Simulation summary

DFT-r2SCAN gives a defect pair of an Y dopant on a La site and an O vacancy in hexagonal lanthanum oxide (P-3m1, no. 164) (energetically preferred configuration in each charge state) (remark: not checked against measurements) a trap level Et − Ev (0/+) of 3.50 eV, a ∂(ε(+1/0) − E_VBM)/∂P of 12 meV/GPa and a pressure coefficient of the (+1/0) transition level relative to the conduction band, as depth below the CBM of -10 meV/GPa.
PBEsol on r2SCAN geometries predicts that Cr diffusion by exchange with a vacancy in tungsten carbide (P-6m2, no. 187) (substitutional on the W site, paired with V_W) (remark: the same calculation in r2SCAN missed its lab check) has a Q at fixed vacancy concentration of 3.87 eV.
transition-state theory with Eckart tunneling on r2SCAN-D4//ωB97X-D3(BJ) predicts that the gas-phase ligand exchange SiH2I2 + In(CH3)3 → SiHI2CH3 + InH(CH3)2 (remark: not checked against measurements; part of the path wasn't followed, so the barrier may be higher) has a log10 k at 100 °C (high-pressure limit, k in cm³ molecule⁻¹ s⁻¹) of -25.8, a log10 k at 200 °C (high-pressure limit, k in cm³ molecule⁻¹ s⁻¹) of -23.7, a log10 k at 300 °C (high-pressure limit, k in cm³ molecule⁻¹ s⁻¹) of -22.3 and a log10 k at 400 °C (high-pressure limit, k in cm³ molecule⁻¹ s⁻¹) of -21.4.
RPBE-D3//r2SCAN+rVV10 predicts that Hf(NMe2)4 adsorbed on graphite(0001) (coverage 0.77 per nm², intact) (remark: not checked against measurements) has an energy of adsorption, negative when adsorption is favorable of -0.75 eV.
ωB97M-V/C-PCM//B3LYP-D4 predicts that the aqueous cleavage of the Ga-P bond of Ga(OH)2(H2O)-PH2 (a cluster model of GaP) by H3PO4 (2 further explicit waters, etchant at 1 mol/L, a path on which the metal first binds the new group) (remark: this method missed its lab check; in ωB97M-V/SMD it lies below a neighboring minimum, so is no barrier from that side; includes the metal's uptake of water; the metal may hold too few waters) has a relative Gibbs energy of TS3 (Ga-P scission, 25 °C, separated reactants = 0) of -26.7 kJ/mol.
r2SCAN ΔSCF gives a defect pair of a C dopant on a N site and a N-on-O antisite defect in disilicon dinitride oxide (Cmc21, no. 36) (charge +2, atom: Si with 3 N at 1.65 to 1.76 Å and 1 C at 1.80 Å, 1.8 Å from the defect) (remark: such values missed their lab check; the frozen core may make Si's shifts 10 to 20% too large) a Si 2p core-level shift (CLS) referenced to the ideal bulk crystal of 1.02 eV, an initial-state component of the silicon 2p XPS chemical shift, referenced to the defect-free host of 1.45 eV and a final-state term of the Si 2p CLS (referenced to the defect-free bulk) of -0.43 eV.
DFT-r2SCAN gives S-doped Ru(0001)/bcc Ta(110) coincidence interface (A = 0.76 nm² per solute, coincidence lattice of 6:5 surface meshes, azimuthal rotation 19.5°, Ta strained by 0.2% and -1.8%) (remark: this method missed its lab check; an idealized interface, with no sites tried inside the Ta; the conductor would break within itself first) a Rice-Wang change in cleavage work per impurity atom (negative when embrittling), impurity left on the Ru side of the cleaved interface of -3.06 eV and a change in ideal work of separation per area, solute remaining on the Ru surface of -0.65 J/m².
r2SCAN+rVV10 gives (allyl)(cyclopentadienyl)palladium adsorbed on bare Cu(111) (adsorbed as the whole molecule, 1.14 per square nanometre) (remark: partly dissociated, with a bond stretched by over 18%) a Bader charge on the adsorbate (net, positive for electron loss) of -0.80 e and a ΔΦ_ads of -1.19 eV.
harmonic transition-state theory on RPBE//rev-vdW-DF2 predicts that the reaction AlCl2* + NiCl2* → AlCl3* + NiCl* on Al-terminated NiAl(100) (remark: the saddle has no imaginary mode on a rigid slab; the saddle is only one stage's, and another may be higher; DFT didn't follow the whole path) has a log10 of the forward reaction rate per site in s⁻¹ at unit coverages and 200 °C of 8.2, a log10 of the forward reaction rate per site in s⁻¹ at unit coverages and 300 °C of 8.9, a log10 of the forward reaction rate per site in s⁻¹ at unit coverages and 400 °C of 9.5 and a base-10 logarithm of the per-site reverse rate constant in s⁻¹ at 300 °C and unit coverages of 7.8.
HSE06 on r2SCAN+rVV10 geometries predicts that polar Pca2₁ ZrO2 with cation-site fractions of 3.12% Ga and 3.12% V (fully relaxed, one Zr30GaVO64 SQS, uniform switching through the tetragonal P4_2/nmc structure) (remark: not checked against measurements) has an energy barrier to polarisation reversal, ΔEb of 16.6 meV per formula unit.
r2SCAN+rVV10 on rescaled r2SCAN geometries predicts that F trapped at a vacancy of Ti in Ti5Si3 (P63/mcm) (the lowest of the inequivalent Ti sites, F next to 5 Ti, including the vacancy's formation, F taken from F2 gas, removed Ti referred to the pure element) (remark: not checked against measurements; a site further from the vacancy may bind it more) has an E_sol (no ZPE) of -1.27 eV and an energy of solution corrected for zero-point vibrations using r2SCAN frequencies of -1.26 eV.
rev-vdW-DF2 gives the formation of RhCl(CO)* and CO* from RhCl(CO)2* on rhodium (211) precovered with NH at an areal density of 7.5 × 10¹⁴ cm⁻² (simulation cell of 1.07 nm² in the surface plane) (remark: the layer rearranges into a higher form than its reference, and a lower one may exist) a dTS(Rh-C), breaking bond of 2.65 angstrom, a magnitude of the TS imaginary frequency with the slab atoms held fixed of 52 cm^-1, a Bader charge on the adsorbate in the transition state (net) of -0.74 e and a ZPE difference between transition state and initial state of -0.02 eV.
PBEsol on HSE06 geometries predicts that Mg on Ga's site next to Zn on Ga's site in zinc-blende GaP (F-43m) (charge -1, spin 1/2, about Cs symmetry, nucleus: P with 4 Ga at 2.36 to 2.37 Å, 7.54 Å from the atom with the most spin) (remark: probably depends on the cell's size) has an atomic spin population (Voronoi partitioning) of 0.028 electrons.
DFT-r2SCAN predicts that the 84 O atoms in amorphous In-Zn oxide (In:Zn = 1:2) (defect-free, quenched sample 5) (remark: not checked against measurements; a learned potential made the glass) has a site-averaged O 1s binding energy shift ΔEB without final-state effects for the 6 atoms with a first coordination shell of 2 In and 1 Zn, relative to the overall O average of -0.41 eV, a site-averaged O 1s binding energy shift ΔEB without final-state effects for the 22 atoms with a first coordination shell of 2 In and 2 Zn, relative to the overall O average of 0.04 eV, a site-averaged O 1s binding energy shift ΔEB without final-state effects for the 10 atoms with a first coordination shell of 3 In and 1 Zn, relative to the overall O average of -0.01 eV, a site-averaged O 1s binding energy shift ΔEB without final-state effects for the 27 atoms with a first coordination shell of 1 In and 3 Zn, relative to the overall O average of 0.05 eV and a mean initial-state O 1s BE shift of the 12 atoms with 4 Zn nearest neighbors (vs. the overall O mean) of 0.14 eV.
r2SCAN+rVV10//rev-vdW-DF2 gives TiF2* + H* → TiF* + HF* on Si/Ti-terminated C54-type TiSi2(131) (a < b < c setting) (remark: this method puts whole depositions too far uphill) a ΔE_rxn (species adsorbed separately) of 2.40 eV.
HISS predicts that a P dopant on an Al site in aluminum nitride (spin magnetic moments of 0 and 1 μB in charge states 0 and -1, respectively) (remark: one charge is never the lowest (negative U); this method missed its lab check) has a trap level Et − Ev (-/0) of 5.46 eV and a trap depth Ec − Et (-/0) of 1.15 eV.
r2SCAN+rVV10 gives the reaction Si-O + CH3OH → Si-OCH3 + H-O of one molecule with one Si-O bond in amorphous organosilicate dielectric (SiCOH) with a CH2 bridge fraction of 0.25 (model composition Si32C16O48H32) (minimum from a search over such bonds) (remark: this method missed its lab check on reaction energies; the glass is a bond-switching model) a reaction energy ΔE referenced to the isolated molecule and the bare glass, negative if favorable of -0.27 eV.
r2SCAN molecular dynamics gives one impact of a neutral 25 eV Xe atom on Si(100)-(2×1) with F-saturated dimers (1 F on each dimer Si) (perpendicular incidence, target point 0.1 Å from the highest Si, line 0.59 Å from F lying 1.5 Å above the top and 0.10 Å from Si lying at the top, substrate at 0 K, depth zero at the host's highest atom and negative above it) (remark: one trajectory, not a mean) a kinetic energy of the projectile at t = 1.3 fs of 25.01 eV, a kinetic energy of the projectile at t = 11.6 fs of 24.92 eV, a kinetic energy of the projectile at t = 22.4 fs of 24.03 eV, a kinetic energy of the projectile at t = 33.6 fs of 19.62 eV, a kinetic energy of the projectile at t = 36.1 fs of 18.24 eV and a kinetic energy of the projectile at t = 46.2 fs of 13.99 eV.
PBEsol on rescaled r2SCAN geometries gives P trapped at a vacancy of N in TiAlN2 (I41/amd, no. 141) (remark: not checked against measurements; the small cell strains the interstitial, raising its energy) a common logarithm of the vacancy content per matrix atom that puts half of the P in P–vacancy complexes at 100 °C of -80.7, a common logarithm of the vacancy content per matrix atom that puts half of the P in P–vacancy complexes at 400 °C of -44.6 and a common logarithm of the vacancy content per matrix atom that puts half of the P in P–vacancy complexes at 800 °C of -27.9.
r2SCAN+rVV10//rev-vdW-DF2 predicts that HfCpCl3 adsorbed on Si-terminated HfSi(210) (axes b < c < a) (remark: the same calculation in rev-vdW-DF2 missed its lab check on binding energies) has a harmonic-oscillator adsorption free energy at 10 Pa, 200 °C of -0.96 eV, a harmonic-oscillator adsorption free energy at 10 Pa, 300 °C of -0.65 eV and a harmonic-oscillator adsorption free energy at 10 Pa, 400 °C of -0.35 eV.
r2SCAN on r2SCAN+rVV10 geometries gives a surface Ge atom (bonded to 3 Ge, and to Cl of the adsorbate; 0.6 Å below the adsorbate-free surface's top heavy atom) beside intact adsorbed BCl3 on clean Ge(100)-p(2×2) with buckled dimers (areal coverage of 0.78 per square nanometer) (remark: partly dissociated, with a bond stretched by over 18%; at best metastable, as a reacted form is lower) a Bader charge on Ge in the ground state of 0.26 e and a Q_Bader of Ge (final state, incl. core-hole charge) of 0.03 e.
ωB97M-V//ωB97X-D3(BJ) gives the gas-phase dissociative ionization e⁻ + NiMe2(tmeda) → NiMe(tmeda) + CH3⁺ + 2 e⁻ (tmeda: tetramethylethylenediamine) (remark: not checked against measurements) a thermochemical threshold at 0 K of 11.65 eV.
DFT-HSE06 predicts that interstitial hydrogen close to the interface of m-HfO2(001) with amorphous SiO2 (0.2 Å inside a-SiO2 from interface 2, coordinated by 1 O (q = +2) or by 1 Hf and 1 Si (q = -1)) (remark: one site in one model) has a total spin magnetic moment (q = -1) of 0.00 Bohr magnetons, a nearest-neighbour distance of the H atom (H–Si), q = -1 of 1.505 angstrom and an IAO partial charge on H (charge state -1) of -0.23 e.
DFT-r2SCAN gives an O atom (bonded to 2 Ga and 1 Zn; 3.35 Å from the defect) at an O vacancy (charge 0; the missing O was bonded to 1 Ga and 3 Zn; nearest metals Zn at 1.5 Å, Zn at 1.6 Å, Zn at 1.9 Å, Ga at 1.9 Å and Zn at 3.7 Å) in Ga-Zn-O in the amorphous phase (Ga:Zn at. ratio 1:1) (remark: not checked against measurements; a learned potential made the glass; with the core hole its sign may differ) an initial-state O 1s core-level binding energy shift relative to the O average in the defect-free film of 0.46 eV and an initial-state O 1s core-level binding energy shift relative to the same atom in the defect-free structure of 0.12 eV.
DFT-r2SCAN gives the substitutionally Pb-doped Σ9 (221)[1-10] symmetric tilt boundary in fcc Al (one Pb per 0.48 nm² of grain boundary, 0 K tensile test along the boundary normal without Poisson contraction, 80-site bicrystal, smallest width 5.6 Å, boundary separation 14 Å, strain referenced to the pristine bicrystal length, tensile positive) (remark: a rearranged structure's, as it has already given way in part) an axial stress at an applied strain of 19.5% of 4.8 GPa.
r2SCAN+rVV10//rev-vdW-DF2 predicts that Ni(EtCp)2 adsorbed on Ni/Si-terminated NiSi(010) (axes b < a < c) (remark: the same calculation in rev-vdW-DF2 missed its lab check on binding energies) has a harmonic-oscillator adsorption free energy at 10 Pa, 200 °C of -0.73 eV, a harmonic-oscillator adsorption free energy at 10 Pa, 300 °C of -0.39 eV and a harmonic-oscillator adsorption free energy at 10 Pa, 400 °C of -0.05 eV.
r2SCAN ΔSCF gives a Zn atom (neighbours O at 1.95, 1.96 and 2.03 Å; H at 1.68 Å; nearest metal Zn at 2.98 Å; 1.68 Å from the defect) at an O vacancy holding one H (charge +1; as H on metal; the missing O was bonded to 2 In and 2 Zn; nearest metals Zn at 1.9 Å, In at 2.2 Å, In at 2.4 Å, Zn at 2.7 Å and Zn at 3.6 Å) in In-Zn-O in the amorphous phase (In:Zn at. ratio 1:5) (remark: not checked against measurements; a learned potential made the glass; without the cell's charged background, about 0.2 eV higher per unit of positive charge) a XPS chemical shift ΔEb of the Zn 2p level relative to its mean in the defect-free film of 0.11 eV.
DFT-r2SCAN predicts that Sn on Ga's site next to a vacancy of As in zinc-blende GaAs (F-43m) (charge +2) (remark: such values missed their lab check, which had only other elements; one k-point can split like atoms by about 0.3 eV) has an average change in gallium 2p binding energy from its perfect-crystal value for 2 atoms 3.2 Å from the defect center (initial-state approximation) of 1.03 eV and a Ga 2p XPS binding energy shift from the pristine host (initial-state approximation, one atom 3.3 Å away from the defect center) of 1.08 eV.
r2SCAN on HSE06 geometries gives Sc on Hf's site next to Ta on Hf's site in monoclinic HfO2 (P21/c) (charge +1, spin 1/2, about C1 symmetry, nucleus: O with 3 Hf at 2.04 to 2.18 Å, 2.72 Å from the atom with the most spin) (remark: the sign means little, as η is near 1) an eQV_zz/h at the ¹⁷O nucleus of 1.31 MHz.
DFT-r2SCAN gives amorphous gallium zinc oxide (Ga:Zn = 1:5 in atomic ratio) with interstitial hydrogen (remark: a learned potential made the glass; the activation energy is too high, to judge by measurements) a standard deviation over samples of the long-range migration barrier from the deepest site, charge +1 of 0.22 eV.
DD-PBE0 on HSE06 geometries predicts that Ir on Si's site in 4H-SiC (P63mc) (4H polytype, charge 0, spin 1/2, on the hexagonal site of Si, about Cs symmetry, nucleus: Si with 4 C at 1.88 to 1.89 Å, 3.11 Å from the atom with the most spin) (remark: the isotropic part lacks core polarization) has a ²⁹Si isotropic hyperfine coupling constant of -27.9 MHz and an anisotropic HF interaction constant b for ²⁹Si (defined by A∥ = a + 2b) of -1.46 MHz.
RPBE on r2SCAN+rVV10 geometries gives single Zr atom on freestanding 1T-PtS2 monolayer with two S vacancies at nearest sites on opposite faces (remark: the same calculation in r2SCAN+rVV10 missed its lab check; may not be converged; the empty opening is metastable) an energy of the transition state for crossing the sheet, with the free atom as zero of -6.25 eV and a ΔETS for passing through the sheet (ref. adatom on pristine sheet) of -1.43 eV.